[r2SCAN+rVV10] a-Al2O3 functionalized with OH at 7.2 groups/nm², surface Al atom (bonded to 5 O, and to O of the adsorbate; 2.0 Å below the adsorbate-free surface's top heavy atom) beside intact adsorbed butanal, coverage 0.90 per nm² (remark: one small patch, and a learned potential made the glass; the surface is metastable, as it has a lower form): shortest Al-O bond distance = 1.83 Å, d_max(Al–O) = 2.07 Å, Al–O(ads) bond length = 1.98 Å